Simulation summary

| formula | case | method | remark | minimum energy thermochemically required for the reaction at 0 K [eV] |
|---|---|---|---|---|
| appearance of O⁺ from gaseous SeO2Cl under electron impact (co-products: SeOCl + 2 e⁻) | - | r2SCAN-D4//ωB97X-D3(BJ) | not checked against measurements | 16.33 |
| Mg(NH2)⁺ formation from gas-phase MgH(NH2) (e⁻ + MgH(NH2) → Mg(NH2)⁺ + H + 2e⁻) | - | PBE0-D3(BJ)//ωB97X-D3(BJ) | not checked against measurements | 10.01 |
| gas-phase dissociative ionization e⁻ + BMe3 → BMe2⁺ + CH3 + 2 e⁻ | - | CCSD(T)//ωB97X-D3(BJ) | not checked against measurements | 10.47 |
| gas-phase dissociative electron attachment e⁻ + Ni(MeCp)F → Ni(MeCp) + F⁻ | - | ωB97M-V//ωB97X-D3(BJ) | not checked against measurements | 1.85 |
| gas-phase dissociative electron attachment e⁻ + TeH(vinyl) → Te(vinyl) + H⁻ | - | ωB97M-V//ωB97X-D3(BJ) | not checked against measurements | 1.86 |
| the gas-phase dissociative electron attachment e⁻ + SnH3(OiPr) → SnH3⁻ + OiPr | - | CCSD(T)//ωB97X-D3(BJ) | not checked against measurements | 1.56 |
| appearance of Cl⁺ from gaseous MoF2Cl4 under electron impact (co-products: MoF2Cl3 + 2 e⁻) | - | ωB97M-V//ωB97X-D3(BJ) | not checked against measurements; far from the other functionals | 14.14 |
| gas-phase dissociative electron attachment e⁻ + WO2Me → WO2⁻ + CH3 | - | PBE0-D3(BJ)//ωB97X-D3(BJ) | not checked against measurements | 1.34 |
| reaction SbOCl3(g) + e⁻ → SbOCl2⁻(g) + Cl(g) | - | ωB97M-V//ωB97X-D3(BJ) | not checked against measurements | -1.45 |
| reaction SbOBr(g) + e⁻ → SbBr⁻(g) + O(g) | - | ωB97M-V//ωB97X-D3(BJ) | not checked against measurements | 2.66 |
| fragmentation of a free BH molecule into B⁺ + H⁻ by inelastic electron scattering | - | PBE0-D3(BJ)//ωB97X-D3(BJ) | not checked against measurements | 11.41 |
| the gas-phase dissociative electron attachment e⁻ + IrO2Cl → IrO2⁻ + Cl | - | CCSD(T)//ωB97X-D3(BJ) | not checked against measurements; some of this molecule's thresholds have a large triples correction | -0.17 |
| reaction Bi(OH)2(g) + e⁻ → Bi(OH)⁺(g) + OH(g) + 2e⁻ | - | r2SCAN-D4//ωB97X-D3(BJ) | not checked against measurements | 10.57 |
| YH(NH2) + H⁻ channel of DEA to gaseous YH2(NH2) | - | r2SCAN-D4//ωB97X-D3(BJ) | not checked against measurements | 2.29 |
| gas-phase dissociative ionization e⁻ + AlCl(NEtMe) → AlCl⁺ + NEtMe + 2 e⁻ | - | r2SCAN-D4//ωB97X-D3(BJ) | not checked against measurements | 10.97 |
| electron-impact ion-pair formation from gas-phase SeCl(NH2) giving Se(NH2)⁺ and Cl⁻ | - | PBE0-D3(BJ)//ωB97X-D3(BJ) | not checked against measurements | 7.67 |
| gas-phase dissociative ionization e⁻ + GaMe(OEt) → GaMe⁺ + OEt + 2 e⁻ | - | PBE0-D3(BJ)//ωB97X-D3(BJ) | not checked against measurements; a structure keeps a stray imaginary mode | 9.92 |
| gas-phase dipolar dissociation e⁻ + HfCl3(NH3) → HfCl3⁻ + NH3⁺ + e⁻ | - | PBE0-D3(BJ)//ωB97X-D3(BJ) | not checked against measurements | 9.83 |
| the gas-phase dissociative ionization e⁻ + Ir(MeCp)2 → Ir(MeCp) + MeCp⁺ + 2 e⁻ | - | ωB97M-V//ωB97X-D3(BJ) | not checked against measurements; a ground state's spin is unsure | 12.64 |
| gas-phase dissociative electron attachment e⁻ + ZnEt(OtBu) → ZnEt + OtBu⁻ | - | PBE0-D3(BJ)//ωB97X-D3(BJ) | not checked against measurements | 1.93 |
| electron-impact ion-pair formation from gas-phase CF2BrI giving CFBrI⁺ and F⁻ | - | CCSD(T)//ωB97X-D3(BJ) | not checked against measurements | 9.23 |
| the gas-phase dissociative electron attachment e⁻ + HfCpMe → HfCp⁻ + CH3 | - | CCSD(T)//ωB97X-D3(BJ) | not checked against measurements; spin-contaminated | 2.55 |
| gas-phase dissociative ionization e⁻ + CoCl2(NCMe) → CoCl2⁺ + MeCN + 2 e⁻ | NCMe: acetonitrile | r2SCAN-D4//ωB97X-D3(BJ) | not checked against measurements | 10.89 |
| the gas-phase ion-pair formation e⁻ + ZnBr → Zn⁺ + Br⁻ + e⁻ | - | CCSD(T)//ωB97X-D3(BJ) | not checked against measurements | 7.73 |